## gas-phase dissociation CoCp(NMe3)⁻ (in loosely held pieces) → Co(NMe3)⁻ (as loosely held pieces) + Cp
ωB97M-V//ωB97X-D3(BJ) results
remark: not checked against measurements; the ion is at best metastable; a dipole-bound anion wouldn't show in this basis
dissociation energy at 0 K: 2.70 eV

## non-crystalline InGaZnO4, In atom (with a share of the trapped electrons; neighbours O at 2.23, 2.23, 2.25 and 2.41 Å; nearest metal In at 2.98 Å; 1.84 Å from the defect) at an O vacancy holding one H (charge -1; as H on metal; the missing O was bonded to 3 In; nearest metals In at 1.7 Å, In at 1.8 Å, In at 2.2 Å, Zn at 3.1 Å and In at 3.2 Å)
HSE06 ΔSCF on r2SCAN geometries results
remark: not checked against measurements; a learned potential made the glass; it may ionize in a larger cell; metals trap two of the electrons, and in HSE06 such forms are almost never as stable as charge +1; without the cell's charged background, about 0.2 eV higher per unit of positive charge
In 3d core-level binding energy shift relative to the In average in the defect-free film: -0.63 eV

## silicon, defect pair of a substitutional platinum dopant and a substitutional bismuth dopant, charge 0, spin 1/2, about Cs symmetry, nucleus: Si with 3 Si at 2.32 to 2.35 Å and 1 Pt at 2.33 Å, 2.33 Å from the atom with the most spin
hybrid DFT (HSE06) results
remark: the ground state is unsure; rough, as it's sensitive to the k-mesh; the isotropic part lacks core polarization
A_iso(²⁹Si): -4.05 MHz
anisotropic ²⁹Si hyperfine constant b (A∥ = a + 2b): -7.83 MHz

## the reaction TiCpCl3* → TiCpCl2* + Cl* on Al-terminated Al3Ti(110) precovered with 7.1 CH3 per nm², 1.4 nm² cell
optB88-vdW//rev-vdW-DF2 results
remark: the same calculation in rev-vdW-DF2 missed its lab check on clean surfaces' barriers; an adsorbed state may be short-lived; the layer has a lower arrangement that the search missed; the saddle has no imaginary mode on a rigid slab; the program warned about an electronic state; the search may have missed a lower arrangement of the layer; the layer is metastable
activation energy from the adsorbed reactant: 1.00 eV

## interstitial Fe in amorphous HfO2, net charge 0, mean of per-cell minimum-energy sites
DD-PBE0 on r2SCAN geometries results
remark: not checked against measurements; a learned potential made the glass; charge or spin leaves the guest in some cells; the glass settled further in some cells; this method may prefer other sites
solution energy relative to a free Fe atom: -1.35 eV

## gaseous ScCp2(SH), name: bis(cyclopentadienyl)(sulfanyl)scandium
ωB97M-V//ωB97X-D3(BJ) results
energy change on structural relaxation of the cation after vertical ionization: -0.59 eV
E(anion, optimized) − E(anion, neutral geometry): -0.19 eV

## amorphous In-Ga-Zn oxide (In:Ga:Zn = 5:1:3), Ga atom (bonded to 4 O; 2.96 Å from the defect) at an O vacancy (charge +2; the missing O was bonded to 2 In and 1 Ga; nearest metals In at 1.4 Å, In at 2.5 Å, Zn at 2.9 Å, Ga at 3.0 Å and Zn at 3.3 Å)
HSE06 on r2SCAN geometries results
remark: such values missed their lab check; a learned potential made the glass; includes a lasting rearrangement of the glass; the sign means little, as η is near 1
NQCC C_Q for Ga-71: 10.4 MHz

## gas-phase dissociative electron attachment e⁻ + NbCl4(OtBu) → NbCl4⁻ + OtBu
r2SCAN-D4//ωB97X-D3(BJ) results
remark: not checked against measurements
thermochemical onset at 0 K: 1.04 eV

## initially bare amorphous HfO2, then modified (O replaced by 2 F: 7.5 per nm²), recoil ejection of HfF from the surface, kick along the outward normal to the group HfF as a whole, which has 1 Hf-O and 5 Hf-F bonds to the surface and whose Hf lies 2.21 Å below the highest atom, 1.19 nm² cell at 0 K
r2SCAN molecular dynamics results
remark: not checked against measurements; it probably comes clear as an ion, and the cost of making it neutral is counted; may be off, as the trajectory didn't conserve energy well; a learned potential made the glass
est. post-escape outward K.E. of HfF5 (recoil energy 15.19 eV): 0.32 eV

## Bi4 cluster on freestanding monolayer MoS2 with one in 16 top S atoms missing, lowest-energy geometry found, no chemical reaction with the support
rev-vdW-DF2 results
remark: the same calculation in r2SCAN+rVV10 missed its lab check; each separated part has a vacancy of its own
E_b/n relative to isolated adatoms (positive = attractive): -0.59 eV
energy cost of splitting off one atom as an isolated adatom: 0.08 eV
energy required to break up into separate 2- and 2-atom clusters on the surface: 1.24 eV

## amorphous SiO2 with 4.1 OH/nm², band of the Si-O stretch of OH bonded to Si (mixed with the motion of the slab's own bonds; one mode per cell) at the reacting site after the step O-H* + O-Hf(NEtMe)3* → (O)2Hf(NEtMe)2* + HNEtMe (earlier: Hf(NEtMe)4 binds at O-H and loses NEtMe as HNEtMe), A_cell = 1.5 nm²
r2SCAN+rVV10 results
remark: not checked against measurements; one small patch, and a learned potential made the glass; the product may have lower forms; less sure, as it couples to atoms that were held
IR band intensity per simulation cell (electric field along the surface normal): 11 km/mol

## a bilayer of α-In2Se3-type In2S3 (fourfold side down) on α-In2Se3-type In2S3 (fourfold side up) sliding from AcBbA BcCaB to AcBbA CaAbC stacking, under a vertical pressure of 1 GPa, sites lettered from the bottom, anions in capitals
optB86b-vdW results
remark: not checked against measurements; a layer's own planes slip at some shifts, so it may keep its form only by symmetry; this method probably binds layers somewhat too strongly; a change to the β form may be easier than sliding
sliding energy barrier: 31.34 meV per unit cell
energy barrier per unit area for interlayer sliding: 2.401 meV/Å²

## CH3 adsorbed on CO-precovered Ru(0001) with 5.9 CO per nm², lateral cell area: 1.02 nm²
rev-vdW-DF2 results
net atoms-in-molecules (AIM) charge of the adsorbate: -0.24 e
ΔΦ_ads: -0.21 eV
highest adsorbate normal-mode frequency (harmonic approximation): 2804 cm^-1

## non-polar orthorhombic (Pbcn) HfO2 with N on 3.12% of the anion sites and compensating vacancies on 1.56% of the O sites, lattice-matched to the (001) plane of the polar phase at -2% biaxial strain, in its own lowest-energy orientation, Hf32O61N2 supercell
DFT-PBEsol results
remark: not checked against measurements
film energy relative to the polar orthorhombic phase (Pca2_1) film: 57.7 meV per formula unit

## amorphous mixed oxide of indium, gallium and zinc in the atomic proportions 1:1:4, O atom (bonded to 4 Zn; 3.43 Å from the defect) at an O vacancy (charge +2; the missing O was bonded to 4 Zn; nearest metals Zn at 1.9 Å, Zn at 2.0 Å, Zn at 2.2 Å, Zn at 2.5 Å and Zn at 3.4 Å)
HSE06 on r2SCAN geometries results
remark: such values missed their lab check; a learned potential made the glass; includes a lasting rearrangement of the glass; the sign means little, as η is near 1
¹⁷O NMR quadrupolar coupling parameter C_Q: -2.22 MHz

## Et3Ga on the bare (111) face of Pd, molecular adsorption, coverage 0.95 nm⁻²
rev-vdW-DF2 results
remark: at best metastable, as a reacted form is lower in r2SCAN+rVV10
shortest Ga(adsorbate)-Pd(surface) bond length: 2.68 Å